compound; symmetry; system; method; remark; result
Al(CH3CH(CH2)CH3)2Cl(ad) → Al(CH3CH(CH2)CH3)2(ad) + Cl(ad) on Al3Ta(110) (Al-terminated); -; -; harmonic transition-state theory on optB88-vdW//rev-vdW-DF2; the same calculation in rev-vdW-DF2 missed its lab check on barriers; "log10 of the reverse rate coefficient in s⁻¹ per surface site at 300 °C, for unit coverages of the reacting species 11.7; reactive sticking coefficient at 300 °C (log10) 0.0"
gas-phase reaction Hf(MeCp)I3 → Hf(MeCp)I2 + I; -; -; a collision-limit estimate on CCSD(T)//PBE0-D3(BJ); not checked against measurements; "common logarithm of an upper bound on the high-pressure-limit rate constant in s⁻¹ at 200 °C -20.5; common logarithm of an upper bound on the high-pressure-limit rate constant in s⁻¹ at 300 °C -13.9; common logarithm of an upper bound on the high-pressure-limit rate constant in s⁻¹ at 400 °C -9.2"
gallium arsenide (GaAs); -; oxygen–vacancy defect pair (OAs–VGa), charge -1, spin 1/2, about Cs symmetry, nucleus: As with 3 Ga at 2.43 to 2.47 Å, with the most spin, mean of 2 alike; PBEsol on HSE06 geometries; "the isotropic part lacks core polarization; in a test radical the isotropic part was over 25% off the all-electron value"; "Fermi contact hyperfine constant of ⁷⁵As 284 MHz; b(⁷⁵As) (anisotropic hf term, A∥ = a + 2b) 61.8 MHz"
Ni3 Si5 Y2; Ibam; at the r2SCAN equilibrium geometry, lattice constants ordered c < a < b; HSE06; -; average Fermi velocity 6.71 ×10⁵ m/s